DFT results

ωB97M-V//ωB97X-D3(BJ) gives electron-impact ion-pair formation from gas-phase ZrH2F2 giving ZrHF2⁺ and H⁻ (remark: not checked against measurements) a thermochemical onset at 0 K of 10.08 eV.
r²SCAN-D4//ωB97X-D3(BJ) predicts that the gas-phase dissociative ionization e⁻ + Co(allyl)(CO)2 → Co(CO)2⁺ + allyl + 2 e⁻ (remark: not checked against measurements) has a thermochemical onset at 0 K of 10.13 eV.
ωB97M-V//ωB97X-D3(BJ) predicts that the gas-phase dissociative ionization e⁻ + In(EtCp)Me2 → In(EtCp)Me⁺ + CH3 + 2 e⁻ (remark: not checked against measurements) has a thermochemical onset at 0 K of 8.19 eV.
PBE0-D3(BJ)//ωB97X-D3(BJ) gives the gas-phase dissociative ionization e⁻ + In(OH)2 → In(OH) + OH⁺ + 2 e⁻ (remark: not checked against measurements) a thermochemical onset at 0 K of 14.68 eV.